Computed values

crystal, symmetry, system, theory, remark, result, experimental value
cubic UIr₃, Pm-3m, "(111) slab, 4.6-Å-thick slab", hybrid DFT (HSE06), -, computed band gap 0.00 eV, "bulk UIr3 (AuCu3 type, Pm-3m): band gap = 0 eV (a metal, no gap)"
tetragonal Ni₂CuAl₃, P4/mmm, "(110) slab, 6.1-Å-thick slab", DFT (r2SCAN), -, computed band gap 0.00 eV, -
triclinic ordered Cd₀.₂Mg₀.₂Zn₀.₆O, P1, -, hybrid DFT (HSE06), -, computed band gap 2.43 eV, -
β-Ag₂HgI₄, -, "Hg_{Ag}× (site 1 of 2), relative to the pure elements, supercell of 35 atoms", DFT (PBEsol), doubtful, defect formation enthalpy ΔHf 0.71 eV, -
rhombohedral Y₃In₃TiS₈, R-3m, -, HISS, -, computed widest gap in the density of states around EF 0.704 eV; computed E_LUMO − E_HOMO 0.704 eV, -
orthorhombic RuRh₃Al₄, Pmmm, "Oᵢ×, 32-atom supercell", hybrid DFT (HSE06), -, average DOS within approximately ±0.4 eV of the Fermi level 0.185 states/eV per atom, -
VIr2Co, P4/mmm, "neutral Ir-on-V antisite, 32-atom cell, from the pure elements", hybrid DFT (HSE06), doubtful: it includes the strain energy of another functional's geometry, defect formation enthalpy ΔHf 3.03 eV, -
orthorhombic Pt₄Zn₃Ga, Fmmm, -, r2SCAN+D3(BJ), -, average DOS within approximately ±0.4 eV of the Fermi level 0.202 states/eV per atom, -